Computed values

Cl interstitial in an amorphous In-Zn mixed oxide (In:Zn = 1:5 by moles of metal) (at a site where it relaxes in charge state -1 to a chloride ion with Cl–Zn bond lengths of 2.35, 2.52 and 2.61 Å, Fermi level at the CBM, relative to ½Cl₂) was studied in HSE06 hybrid DFT (remark: a learned potential made the glass; not checked against measurements; one site in one model), where its formation energy (charge -1) equals -0.54 eV.

Within r²SCAN+rVV10//rev-vdW-DF2, CHCHC on the (111) surface of nickel (remark: the same calculation in rev-vdW-DF2 missed its lab check) is found to have a formation energy (against CH4(g) and H2(g)) of 4.09 eV.

Within DD-PBE0, nitrogen incorporated in place of oxygen in an amorphous In-Ga-O network (In-to-Ga ratio of 3 to 1) (O site, original bond lengths 1.91 Å (Ga) and 2.20, 2.21, 2.33 Å (In), Fermi energy at the CBM, relative to ½N₂ and ½O₂) (remark: a learned potential made the glass; not checked against measurements, and a related check on crystals missed; a single hole may be bound too weakly; one site in one model) is found to have a formation energy (charge 0) of 5.00 eV.

O_i in a-Ga₂O₃ (where, in charge state 0, a peroxide bond joins an O with 1.88 and 2.08 Å bonds to Ga and an O with 1.88 and 2.01 Å bonds to Ga, EF at the conduction band bottom, referenced to half the energy of O₂) was studied in r2SCAN meta-GGA (remark: a learned potential made the glass; not checked against measurements, and a related check on crystals missed; one site in one model), where its formation energy (charge 0) equals 0.96 eV and its formation energy (charge -2) equals -2.46 eV.

the Al adatom on fcc Al(111) (ideal cut) was studied in DFT (PBEsol) (remark: not checked against measurements), where its formation energy (against the bulk) equals 0.98 eV.

Within RPBE//rev-vdW-DF2, SiSiSi on the (110) surface of molybdenum (remark: the same calculation in rev-vdW-DF2 missed its lab check) is found to have a formation energy (against SiH4(g) and H2(g)) of -2.60 eV.

Within HSE06 (relaxed in HSE06), molecular O₂ at an interstitial site in a-In-Ga-O (In:Ga atomic ratio 1:5) (at the edge of a void, where it stays an S = 1 O₂ molecule at net charge 0, neither O attached to a metal, electron chemical potential at the CBM, O₂ gas reservoir) (remark: a learned potential made the glass; not checked against measurements, and a related check on crystals missed; without dispersion; one site in one model) is found to have a formation energy (charge 0) of 1.22 eV.

Within DD-PBE0, chlorine incorporated in place of oxygen in an amorphous In-Zn-O network (In-to-Zn ratio of 2 to 1) (n-type limit (EF at the CBM), ½Cl₂ and ½O₂ reservoirs, O site with pre-defect bonds to In of 2.07, 2.15, 2.23 and 2.52 Å) (remark: a learned potential made the glass; not checked against measurements; one site in one model; the ion has left its site, so it's more like an interstitial near a neutral vacancy; includes a lasting rearrangement of the glass) is found to have a formation energy (charge -1) of 2.59 eV.

Within HISS, an O vacancy close to the interface between SiO₂ and the underlying Si₃N₄ (distance to interface 1 = 0.4 Å, in a-SiO₂, Si coordination number 2, EF − E_VBM(a-Si₃N₄) = 0, μ from the O₂ molecule) (remark: one site in one model; the carrier is trapped on other atoms nearby; not checked against measurements) is found to have a formation energy (charge -1) of 9.47 eV and a formation energy (charge -2) of 13.97 eV.

Ti(CH₃) adsorbed on Al-terminated γ-TiAl(110) was studied in RPBE//rev-vdW-DF2 (remark: the same calculation in rev-vdW-DF2 missed its lab check; may include the slab's own magnetism), where its formation energy (against Ti(s), CH4(g) and H2(g)) equals 0.70 eV.

nitrogen incorporated in place of oxygen in an amorphous Ga-Zn-O network (Ga-to-Zn ratio of 1 to 5) (O site with Ga–O = 1.80 Å and Zn–O = 1.89, 1.98 Å before defect formation, EF = E_CBM, chemical potentials from ½N₂ and ½O₂) was studied in r2SCAN meta-GGA (remark: a learned potential made the glass; not checked against measurements, and a related check on crystals missed; a single hole may be bound too weakly; one site in one model), where its formation energy (charge 0) equals 4.36 eV.

self-trapped holes (a peroxide at charge +2) in amorphous In2O3 (on atoms within a few Å of an O site at the top of the valence band, originally bonded to In at 2.03 Å, In at 2.07 Å, In at 2.07 Å, Fermi level at the conduction band minimum, against the perfect film) was studied in DD-PBE0 (remark: a learned potential made the glass; not checked against measurements, and a related check on crystals missed; one site in one model), where its formation energy (charge +2) equals 2.64 eV.

Within r²SCAN+rVV10//rev-vdW-DF2, CH₃CHCHC on the (111) surface of iridium (remark: the same calculation in rev-vdW-DF2 missed its lab check) is found to have a formation energy (against CH4(g) and H2(g)) of 3.00 eV.

Within HSE06 (relaxed in HSE06), fluorine incorporated in place of oxygen in an amorphous Ga-Zn-O network (Ga-to-Zn ratio of 5 to 1) (on a threefold O site with Ga neighbors at 1.84, 1.92 and 1.96 Å in the pristine host, Fermi energy at the conduction band edge, with respect to ½F₂ and ½O₂) (remark: a learned potential made the glass; not checked against measurements; one site in one model) is found to have a formation energy (charge +1) of 0.14 eV and a formation energy (charge -1) of 0.97 eV.

the CH adsorbate on the Si termination of hexagonal MoSi₂(101̄1) was studied in RPBE//rev-vdW-DF2 (remark: the same calculation in rev-vdW-DF2 missed its lab check), where its formation energy (against CH4(g) and H2(g)) equals 1.36 eV.

Within optB88-vdW//rev-vdW-DF2, CH₃C(O)₂CHC(C)O on the (101̄1) surface of ruthenium (remark: the same calculation in rev-vdW-DF2 missed its lab check) is found to have a formation energy (against CH4(g), H2O(g) and H2(g)) of 4.33 eV.

CHCHCHCHCH adsorbed on Si-terminated CoSi2(111) was studied in r²SCAN+rVV10//rev-vdW-DF2 (remark: the same calculation in rev-vdW-DF2 missed its lab check), where its formation energy (against CH4(g) and H2(g)) equals 5.73 eV.

Within HISS, a peroxide defect formed by hole self-trapping (charge state +2) in low-density a-InGaZnO₄ (5.24 g/cm³) (on atoms within a few Å of an O site at the top of the valence band, originally bonded to Ga at 1.88 Å, Zn at 1.90 Å, In at 2.06 Å, Fermi level at the conduction band minimum, against the perfect film) (remark: a learned potential made the glass; not checked against measurements, and a related check on crystals missed; one site in one model) is found to have a formation energy (charge +2) of 3.98 eV.

Within HSE06 (relaxed in HSE06), nitrogen incorporated in place of oxygen in an amorphous In-Zn-O network (In-to-Zn ratio of 5 to 1) (n-type limit (EF at the CBM), ½N₂ and ½O₂ reservoirs, O site with pre-defect bonds to In of 2.08, 2.13, 2.17 and 2.27 Å) (remark: a learned potential made the glass; not checked against measurements, and a related check on crystals missed; one site in one model) is found to have a formation energy (charge +1) of 5.47 eV, a formation energy (charge 0) of 5.05 eV and a formation energy (charge -1) of 4.27 eV.

Within optB88-vdW//rev-vdW-DF2, CHCN on the (110) surface of tungsten (remark: the same calculation in rev-vdW-DF2 missed its lab check) is found to have a formation energy (against CH4(g), NH3(g) and H2(g)) of 1.56 eV.

nitrogen substituting for oxygen in amorphous indium gallium zinc oxide (In:Ga:Zn = 2:1:2) (O site with Ga–O = 1.90 Å and In–O = 2.04, 2.11 Å before defect formation, EF = E_CBM, chemical potentials from ½N₂ and ½O₂) was studied in r2SCAN meta-GGA (remark: a learned potential made the glass; not checked against measurements, and a related check on crystals missed; a single hole may be bound too weakly; one site in one model), where its formation energy (charge 0) equals 4.69 eV.

amorphous indium gallium zinc oxide (In:Ga:Zn = 3:2:1 in atomic ratio) with interstitial hydrogen (mean over 3 sites with 1 In around the site, Fermi level at the conduction band minimum, against ½H2) was studied in HSE06 hybrid DFT (remark: a learned potential made the glass; not checked against measurements), where its formation energy (charge -1, counting only the hydride at -1) equals 1.30 eV.

an O vacancy holding one H in amorphous Ga-Zn oxide (Ga:Zn = 1:2) (mean over sites, Fermi level at the conduction band minimum, against ½O2 and ½H2) was studied in HSE06 (relaxed in HSE06) (remark: a learned potential made the glass; not checked against measurements), where its formation energy (charge +1) equals 3.55 eV.

Within HSE06 (relaxed in HSE06), chlorine incorporated in place of oxygen in an amorphous In-Zn-O network (In-to-Zn ratio of 1 to 1) (n-type limit (EF at the CBM), ½Cl₂ and ½O₂ reservoirs, O site with pre-defect bonds to In of 2.10, 2.14, 2.17 and 2.18 Å) (remark: a learned potential made the glass; not checked against measurements; one site in one model) is found to have a formation energy (charge +1) of 1.75 eV.